rhombohedral bismuth antimonide BiSb₃ (No. 166) was studied in r2SCAN+rVV10, where its Sb 5p electron count per atom (filled states) equals 3.2 and its mean energy of the filled antimony 5p states measured from the Fermi level equals -3.17 eV.
hexagonal intermetallic HfTa₆Sn₆ (No. 191) was studied in r²SCAN, where its Sn 5p electron count per atom (filled states) equals 2.8 and its mean energy of the filled tin 5p states measured from the Fermi level equals -3.54 eV.
triclinic actinium silver iridium oxide Ac₂AgIrO₈ (No. 2) was studied in r²SCAN, where its Ag 4d electron count per atom (filled states) equals 9.1, its mean energy of the filled silver 4d states measured from the Fermi level equals -4.69 eV, its Ac 6d electron count per atom (filled states) equals 1.0, its mean energy of the filled actinium 6d states measured from the Fermi level equals -3.25 eV, its Ac 5f electron count per atom (filled states) equals 0.4 and its mean energy of the filled actinium 5f states measured from the Fermi level equals -2.72 eV.
triclinic C₁₀H₁₅N₃O₈ (No. 1) was studied in r2SCAN+rVV10, where its C 2p electron count per atom (filled states) equals 2.4, its normalized first moment of the occupied C 2p projected density of states about the VBM equals -5.45 eV, its H 1s electron count per atom (filled states) equals 0.6, its normalized first moment of the occupied H 1s projected density of states about the VBM equals -6.50 eV, its O 2p electron count per atom (filled states) equals 4.7 and its normalized first moment of the occupied O 2p projected density of states about the VBM equals -3.23 eV.